Calculated properties

Crystal	Space group	Case	Method	Remark	Result	expt.
gallium(III) phosphide	-	(110) facet, 15.6 Å thick	PBE	-	surface formation energy 0.75 J/m²	surface energy = 1.9 J/m² (zinc-blende, (110) face)
orthorhombic Ge1 O4 Ti1	#65	-	PET-OMAD-S (machine-learned potential)	-	average volume per atom 9.9 Å³ per atom	-
monoclinic ordered MoS1.5Te0.5	#8	atomically thin sheet, number of layers: 1	rev-vdW-DF2	-	conduction-band effective mass 0.57 m₀	-
monoclinic Ge3 Pt1 Si1 Ta2 W1	#6	-	PBE	-	average distance d_avg from Si to the 6 nearest atoms 2.615 angstrom; average distance d_avg from Ge to the 6 nearest atoms 2.675 angstrom	-
NaLiAl2Se4	C2221	(100) surface, 9.1 Å film	HSE06@PBE	-	EA 3.24 eV	-
Sc2Zn2InGaO8	Cm	neutral Sc vacancy (site 2 of 2), 28-atom cell	PBEsol	-	avg. 1NN radial relaxation around the defect (+ outward, − inward) 0.265 angstrom; max. displacement of host atoms 0.723 angstrom	-
Ge2Si	Pmn21	(100) surface, 8.0 Å film, hydrogen-capped	PW91	-	calculated band gap E_g 1.36 eV	-
trigonal ordered InSe0.5S0.5	#156	atomically thin sheet, 2-layer slab	HSE06@PBE	-	EA 4.30 eV	-
trigonal As1 In3 N1 P1	#156	(11-20) facet, 4.0 Å thick	r2SCAN	-	surface formation energy 0.40 J/m²	-
θ-Al2Cu	#140	(101) facet, 7.5 Å thick	MACE-MPA-0 (machine-learned potential)	-	surface formation energy 1.04 J/m²	-
L12 AlFe3	-	-	PBEsol	-	unit-cell parameter a 3.599 angstrom; mass density 6.929 g/cm³; average distance from each atom to its closest neighbor 2.545 angstrom; closest atom–atom distance 2.545 angstrom	AlFe3 (Fm-3m): density = 6.72 g/cm³
trigonal Lu1 O3 Y1	#156	(11-20) facet, 7.3 Å thick	HSE06@PBE	-	calculated lowest direct band-gap energy E_dir 4.405 eV	-
hexagonal O6 Ti5 Zr1	#174	-	PBEsol	-	N(E) within ~0.4 eV of E_F 0.203 states/eV per atom	-
cassiterite (stannic oxide)	-	(100) facet, 4.8 Å thick	revPBE	doubtful: it includes the strain energy of another functional's geometry	surface formation energy 0.91 J/m²	-
rhombohedral Bi1 Li2 Nb1 O6	#148	(11-20) facet, 10.5 Å thick	AM05	doubtful: it includes the strain energy of another functional's geometry	surface formation energy 0.89 J/m²	-
hexagonal zirconium monocarbide	#186	-	HSE06@PBE	-	calculated largest gap near E_F 1.237 eV; calculated occupied-unoccupied gap 1.237 eV	-